| compound | symmetry | functional | remark | E_form [eV atom⁻¹] |
|---|---|---|---|---|
| In6NP2As3 | P3m1 | r2SCAN+D3(BJ)-ATM | - | -0.21 |
| Ag2LaInSi | I4mm | DFT (PBEsol) | - | -0.41 |
| HfZr2Rh | P4/mmm | RPA@r2SCAN | - | -0.39 |
| Li2ZnBr4 | I-4 | SevenNet-l3i5 (machine-learned potential) | - | -1.35 |
| spinel Mg2GeO4 | - | RPA@r2SCAN | - | -2.65 |
| Cd3SnSeTe3 | R3m | r2SCAN meta-GGA | - | -0.43 |
| Ti2NbFe2Pd | I4/mmm | DFT (PBEsol) | - | -0.38 |
| Sn2CuIn | P4/mmm | DFT (PBEsol) | - | 0.19 |
| Ti6ZnSb2 | P-62m | PET-OMAD-S (machine-learned potential) | - | -0.40 |
| Nb2VMoC4 | R3m | r2SCAN meta-GGA | - | -0.45 |
| Ca4Pd | Pm-3m | SCAN+rVV10 | - | -0.33 |
| CaLaRhNi | Amm2 | HSE06 hybrid DFT | doubtful: it includes the strain energy of another functional's geometry | -0.45 |
| In2Ga5P4As3 | Cm | PET-OMAD-S (machine-learned potential) | - | -0.30 |
| CaHfN2 | R-3m | PET-OMat-S (machine-learned potential) | - | -0.91 |
| SbN2F5 | Immm | r2SCAN+D3(BJ) | - | -1.80 |
| La2Pd3Ge | R-3m | r2SCAN meta-GGA | - | -0.82 |